{"formula": "the reaction Al(CH3)Br* → AlBr* + CH3* on Al-terminated D023-ZrAl3(110)", "xc": "harmonic transition-state theory on RPBE//rev-vdW-DF2", "log10 k_fwd (s⁻¹) at 200 °C": 7.6, "log10 k_fwd (s⁻¹) at 300 °C": 8.4, "log10 k_fwd (s⁻¹) at 400 °C": 9.0, "lg(k_rev/s⁻¹) at 300 °C, site-normalised, unit coverages": 11.0}
{"formula": "outward diffusion of C at the W(100) surface", "case": "1.2 C atoms/nm², from its most stable site up to 2.15 Å deep to that on the surface", "xc": "BEEF-vdW on rescaled rev-vdW-DF2 geometries", "remark": "the same calculation in rev-vdW-DF2 missed its lab check", "overall classical barrier height (ZPE excluded) [eV]": 0.65}
{"formula": "gaseous GaMe2(NHMe)", "case": "name: dimethyl(methylamido)gallium", "xc": "G0W0@ωB97X-D3(BJ)//ωB97X-D3(BJ)", "remark": "not checked against measurements", "EB of occupied level 8 (numbered from the HOMO, degenerate levels grouped) [eV]": 16.0, "EB of occupied level 9 (numbered from the HOMO, degenerate levels grouped) [eV]": 21.1, "EB of occupied level 10 (numbered from the HOMO, degenerate levels grouped) [eV]": 21.8, "EB of occupied level 11 (numbered from the HOMO, degenerate levels grouped) [eV]": 25.2, "EB of occupied level 12 (numbered from the HOMO, degenerate levels grouped) [eV]": 25.3, "EB of occupied level 13 (numbered from the HOMO, degenerate levels grouped) [eV]": 26.7}
{"formula": "diamond (carbon)", "case": "Ge substitutional complexed with a C self-interstitial (Ge_C–C_i), charge -1, spin 1/2, about Cs symmetry", "xc": "HSE", "total spin population on the C atoms [electrons]": 1.00, "total spin population on the Ge atoms [electrons]": 0.00}
{"formula": "reaction Si2H6* → SiH3SiH2* + H* on Ru/Si-terminated CsCl-type RuSi(110) with 3.1 PF3 per nm² preadsorbed", "case": "0.97 nm² cell", "xc": "RPBE//rev-vdW-DF2", "remark": "an adsorbate has partly split; it may split as it lands", "activation energy (Ea) relative to the adsorbed reactant state [eV]": 0.67}
{"formula": "zinc blende gallium monoarsenide", "sg": "F-43m, cubic", "case": "Mg-for-Ga substitution complexed with the Li interstitial (Mg_Ga–Li_i), charge 0, C2v symmetry, atom: the defect's Mg, with 4 As and 1 Li as neighbours", "xc": "r²SCAN", "largest eigenvalue of the on-site force-constant matrix (all other atoms held fixed) [eV/Å²]": 8.75, "second-largest eigenvalue of the single-atom Hessian (all other atoms frozen) [eV/Å²]": 8.36, "on-site force constant along the softest direction (all other atoms fixed) [eV/Å²]": 6.01}
{"formula": "initially bare HfN(100), after adsorbing 4.9 F per nm²", "case": "reaction HF(g) → F(surface) + 1/2 H2(g), 0.81 nm² cell", "xc": "RPBE//r2SCAN+rVV10", "remark": "not checked against measurements; r2SCAN+rVV10's magnetism here may be an artefact", "average ΔE of reaction over the coverage range from zero to the present coverage [eV]": -2.23}
{"formula": "CH3CH2OH(ads) → CH3CHOH(ads) + H(ads) on Mo(110) at an O precoverage of 10.7 nm⁻²", "case": "1.12 nm² cell", "xc": "rev-vdW-DF2", "remark": "the layer has a lower arrangement that the search missed", "C–H distance in the transition state, breaking bond [Å]": 1.65, "magnitude of the imaginary vibrational wavenumber at the saddle point, slab kept rigid [cm-1]": 812, "q_ads(TS), net Bader charge [e]": -0.25, "ZPE correction to Ea,fwd [eV]": -0.17}
{"formula": "hydroxylated α-Al2O3(0001) termination with 15.3 μ-OH/nm²", "case": "surface O atom (bonded to 2 Al, and to Al of the adsorbate; level with the adsorbate-free surface's top heavy atom) beside the adsorbed product of the step O-AlMeCl* + O3 → O-AlCl(CH2-OOOH)* (earlier: AlMe2Cl monomer binds at O-H and loses Me as CH4), coverage 0.73 per nm²", "xc": "r2SCAN+rVV10", "remark": "the product may have lower forms", "smallest bonded O–Al distance [Å]": 1.79, "longest O–Al bond length [Å]": 1.88, "O–Al bond length to the adsorbate [Å]": 1.73}
{"formula": "gas-phase abstraction Rh(C2H4)2(acac) + NH2 → Rh(CH3C(O)CHC(CH2)O)(C2H4)2 + NH3", "case": "acac: acetylacetonate", "xc": "ωB97X-D3(BJ)", "C–H interatomic distance for the bond that reacts in the first reactant [Å]": 1.10, "Mayer bond order in reactant 1 of the C–H bond involved in the reaction": 0.96, "Rh partial charge in the first reactant (Hirshfeld scheme) [e]": 0.36, "Hirshfeld atomic charge of the carbon at the reaction centre in the first reactant [e]": -0.12}
{"formula": "amorphous InGaZnO4 cooled from the melt at 270 K/ps", "case": "In atom (neighbours O at 2.10, 2.14, 2.19 and 2.40 Å; nearest metal Ga at 2.94 Å; 3.43 Å from the defect) with the most spin in its sphere at an O vacancy holding one H (charge 0; as H on metal; the missing O was bonded to 2 In and 1 Zn; nearest metals In at 2.0 Å, Zn at 2.1 Å, In at 2.6 Å, Ga at 3.2 Å and Ga at 3.3 Å)", "xc": "HSE06 on r2SCAN geometries", "remark": "not checked against measurements; a learned potential made the glass; it may ionize in a larger cell; this method's Ga and In couplings were 30 to 70% too small in two measured radicals; the isotropic part lacks core polarization; this form is never the stable one in HSE06", "A_iso(¹¹⁵In) [MHz]": 6850, "smallest-magnitude principal value of the ¹¹⁵In hyperfine tensor [MHz]": 6776, "principal hyperfine parameter Aii of ¹¹⁵In (second largest in magnitude) [MHz]": 6779, "principal hyperfine parameter Aii of ¹¹⁵In (largest in magnitude) [MHz]": 6994}
{"formula": "the reaction SiH(CH3)3* → Si(CH3)3* + H* on Ru(0001) precovered with 3.1 Me-amd per nm²", "case": "1.59 nm² cell, Me-amd: N,N'-dimethylacetamidinate", "xc": "rev-vdW-DF2", "remark": "this method missed its lab check on clean surfaces' barriers; the barrier may be too high, as the path starts above the reactants' lowest state", "activation energy (Ea) relative to the adsorbed reactant state [eV]": 1.14, "apparent activation energy relative to the gas-phase reactant [eV]": 0.75}
{"formula": "c-elemental silicon", "case": "Te substitutional complexed with a Te substitutional (TeSi–TeSi), net spin 0 μB at charge +2 and 1 μB at charge +1", "xc": "HISS", "remark": "it has rearranged away from the named sites; this method missed its lab check", "E(+/2+) - E_VBM [eV]": 1.09, "E_CBM - E(+/2+) [eV]": 0.33}
{"formula": "amorphous Ga-Zn oxide (Ga:Zn = 1:5)", "case": "O atom (neighbours Ga at 1.84 Å (which has 4 O), Zn at 1.91 Å (3 O), Zn at 1.99 Å (4 O); 3.03 Å from the defect) at an O vacancy (charge +2; the missing O was bonded to 1 Ga and 3 Zn; nearest metals Zn at 2.3 Å, Zn at 2.4 Å, Zn at 2.5 Å, Ga at 3.1 Å and Zn at 3.4 Å), 1 eV broadening, energy scale calibrated to ZnO's measured peak", "xc": "r2SCAN with half a core hole", "remark": "not checked against measurements; a learned potential made the glass; includes a lasting rearrangement of the glass", "O K-edge XAS peak cross-section (1st of 2 peaks) [Mb]": 1.35, "oxygen K-edge photoabsorption cross section at peak 2 of 2 [Mb]": 0.57}
{"formula": "AlN(0001), with OH on three in four of the top Al atoms and H2O on the rest", "case": "Si atom (in ClH2Si; bonded to 2 H and Cl, and to O of the surface) of reacted SiH2Cl2 (split into ClH2Si (on O) and Cl (with no bond to the surface)), coverage 1.00 per nm²", "xc": "r2SCAN on r2SCAN+rVV10 geometries", "remark": "the slab has an unscreened polarization field; the surface is metastable, as it has a lower form; other products may be lower", "Si Bader charge (ground state) [e]": 2.85, "net Bader charge of the core-ionized silicon atom, core-hole charge included [e]": 2.30, "adsorbate Bader electron gain in the core-hole state (overstates charge transfer)": 0.27}
{"formula": "otherwise clean AlAs(110)", "case": "reaction SH* → S* + H* (decomposition of an adsorbed fragment; the group's H moves to a surface As atom that is three or more bonds from its site, and its S atom bonds to a surface Al atom that is two bonds from its site) at two bonded surface atoms (Al-SH and As-H), 1.36 nm² cell", "xc": "rev-vdW-DF2//r2SCAN+rVV10", "remark": "not checked against measurements", "reaction energy (to the product, at the best site found) [eV]": 0.50}
{"formula": "amorphous In-Zn oxide (In:Zn = 1:2)", "case": "In atom (bonded to 6 O at 2.12 to 2.34 Å), defect-free, quenched sample 6", "xc": "r2SCAN with semicore states", "remark": "such values missed their lab check, which had only other elements; a learned potential made the glass; the sign means little, as η is near 1", "indium-115 quadrupolar coupling C_Q [MHz]": -113}
{"formula": "Mo-site Hf next to a S-site O in an unsupported 2H-MoS2 monolayer", "xc": "dielectric-dependent range-separated hybrid r2SCAN", "remark": "such values missed their lab check", "E(2−/−) - E_VBM [eV]": 2.24, "E_CBM - E(2−/−) [eV]": 0.51, "charge-state transition energy E(-1/-2) on the absolute vacuum scale [eV]": -4.42}
{"formula": "Ir(100) with adsorbed cyclo-C(CH2)CHCHCHCH", "xc": "RPBE//rev-vdW-DF2", "remark": "the same calculation in rev-vdW-DF2 missed its lab check", "E_ads (negative if bound) [eV]": -2.64, "ΔE_form (ref. CH4(g) and H2(g)) [eV]": 5.80}
{"formula": "an extra Ge atom in amorphous Zr2Al2O7", "case": "charge +1, Fermi level at mid-gap, mean over cells' lowest sites", "xc": "r2SCAN+rVV10 on r2SCAN geometries", "remark": "not checked against measurements; a learned potential made the glass; charge or spin leaves the guest in some cells", "solution energy with bulk germanium as the reference state [eV]": 2.12, "dissolution energy with respect to a free Ge atom [eV]": -1.93}
{"formula": "Cu(111) (clean surface)", "case": "C atom (in C8H13Pt; bonded to 3 H and Pt; one of 2 alike) of the adsorbed product of the step Pt(MeCp)Me3 → Pt(MeCp)Me2* + Me*, coverage 1.14 per nm²", "xc": "PBEsol ΔSCF on r2SCAN+rVV10 geometries", "remark": "its lab check passed, but had no case like this; the product may have lower forms", "C 1s binding energy (referenced to the Fermi level, calibrated to one measured line) [eV]": 283.90}
{"formula": "aniline adsorbed on bare tetragonal SrTiO3(001), TiO2-ended", "case": "coverage 0.83 per nm², intact", "xc": "r2SCAN+rVV10", "remark": "the real surface's reconstruction is left out", "adsorption energy E_ads (negative = exothermic) [eV]": -1.52}
{"formula": "monoclinic (P21/c) Hf0.5Zr0.5O2 with N on 3.12% of the anion sites and compensating vacancies on 1.56% of the O sites", "case": "clamped to the polar phase's (111) plane at -2% biaxial strain, in its own lowest orientation, one quasi-random Hf16Zr16O61N2 cell", "xc": "HSE06 on r2SCAN+rVV10 geometries", "remark": "not checked against measurements; the monoclinic phase is strongly distorted", "energy difference from the polar Pca2_1 film, E − E_film(Pca2_1) [meV per formula unit]": -22.7}
{"formula": "oxidative addition RhCl(CO)2(g) + HBr(g) → RhHBrCl(CO)2(g)", "xc": "transition-state theory with Eckart tunneling on PW6B95-D3(BJ)//ωB97X-D3(BJ)", "remark": "the same calculation in ωB97M-V missed its lab check on rates; overstated, as the saddle lies below the reactants; may be far slower at low pressure", "log₁₀ of the rate coefficient in cm³ molecule⁻¹ s⁻¹ at 100 °C in the high-pressure limit": -9.8, "log₁₀ of the rate coefficient in cm³ molecule⁻¹ s⁻¹ at 200 °C in the high-pressure limit": -10.3, "log₁₀ of the rate coefficient in cm³ molecule⁻¹ s⁻¹ at 300 °C in the high-pressure limit": -10.7, "log₁₀ of the rate coefficient in cm³ molecule⁻¹ s⁻¹ at 400 °C in the high-pressure limit": -11.1}
{"formula": "amorphous indium gallium zinc oxide with an atomic ratio of In:Ga:Zn = 1:3:2", "case": "Ga atom (bonded to 5 O; 3.31 Å from the defect) at interstitial H (charge +1; as a hydroxyl; nearest metals Ga at 2.4 Å, Ga at 2.5 Å, Ga at 2.5 Å, Zn at 2.6 Å and In at 3.1 Å)", "xc": "r²SCAN", "remark": "not checked against measurements; a learned potential made the glass; without the cell's charged background, about 0.2 eV higher per unit of positive charge; with the core hole its sign may differ", "Ga 1s BE shift (initial state only) vs. mean Ga BE of the defect-free film [eV]": 0.16, "initial-state contribution to the Ga 1s binding energy shift, referenced to the same atom with no defect present [eV]": 0.22}
{"formula": "the transition state of the gas-phase ligand exchange Co(CH2CHCH2)(CO)3 + AlI3 → CoI(CO)3 + Al(CH2CHCH2)I2", "case": "singlet path, step 1 of 2", "xc": "ωB97X-D3(BJ)", "r_Al–C (bond formed during the reaction) [Å]": 2.17, "Al-C MBO (bond formed on reaction)": 0.59}
{"formula": "decomposition of (CH3)3CN* to CH3C(CH2)(CH3)N* + H* over silicon-terminated tetragonal MoSi2(112) with preadsorbed nitrogen (7.3 atoms/nm²)", "case": "1.24 nm² cell", "xc": "harmonic transition-state theory on rev-vdW-DF2", "remark": "this method missed its lab check on clean surfaces' barriers; the surface itself rearranges; an adsorbed state may be short-lived; the layer has a lower arrangement that the search missed; may include a further rebuilding of the surface", "log10 k_fwd (s⁻¹) at 200 °C": -4.6, "log10 k_fwd (s⁻¹) at 300 °C": -1.6, "log10 k_fwd (s⁻¹) at 400 °C": 0.6}
{"formula": "sinoite (disilicon dinitride oxide)", "case": "Be hopping between interstitial positions, path: the lowest for long-range travel along one line, charge +2", "xc": "r²SCAN", "remark": "a rival form or path lies close; not checked against measurements", "activation energy for migration under hydrostatic strain, volume change -1.5% [eV]": 0.707, "Em at -2% biaxial (001) in-plane strain [eV]": 0.460, "migration barrier Em, uniaxially stressed along [100] to -1% strain [eV]": 0.962, "migration barrier Em, uniaxially stressed along [100] to +1% strain [eV]": 0.945}
{"formula": "SiH3N(CH3)2 adsorbed on Si-terminated CoSi2(111) precovered with 3.4 acac per nm²", "case": "1.49 nm² cell, acac: acetylacetonate", "xc": "r2SCAN+rVV10//rev-vdW-DF2", "remark": "the same calculation in rev-vdW-DF2 missed its lab check on clean surfaces; the surface itself rearranges; the layer rearranges into a lower form than its reference; an adsorbed state may be short-lived; it may split as it lands; the layer has a lower arrangement that the search missed; the clean surface's cell may differ in width; it binds differently on the clean surface", "weakening of adsorption relative to the clean surface (positive if weaker) [eV]": 0.80}
{"formula": "HfC", "sg": "Fm-3m", "case": "in shear on (001) along [110], other stresses relaxed", "xc": "r²SCAN", "small-strain shear modulus [GPa]": 188}
{"formula": "OH⁻-mediated Al–N bond scission in the AlN model cluster AlCl2(H2O)-NH2 in water", "case": "3 further explicit waters, etchant at 1 mol/L, hydrolysis", "xc": "ωB97M-V/C-PCM//B3LYP-D4", "remark": "this method missed its lab check; the change with temperature is unreliable; the metal has fewer neighbors than in many solids, so may react far more easily than its film; the metal may hold too few waters; ωB97M-V's barriers on metals are below measured ones", "log10 of the Eyring rate constant per bond (s⁻¹) at 80 °C and 1 M etchant": 8.6}
{"formula": "hydrogen interstitial defect in a-In-Ga-O, In/Ga = 1/5", "case": "180-atom sample no. 2", "xc": "r2SCAN + transition-state theory", "remark": "a learned potential made the glass; the activation energy is too high, to judge by measurements", "lg(D / cm² s⁻¹) at 100 °C, Fermi level at EC, with trapping at charge -1": -19.1, "lg(D / cm² s⁻¹) at 200 °C, Fermi level at EC, with trapping at charge -1": -15.4, "lg(D / cm² s⁻¹) at 300 °C, Fermi level at EC, with trapping at charge -1": -13.0, "lg(D / cm² s⁻¹) at 400 °C, Fermi level at EC, with trapping at charge -1": -11.4}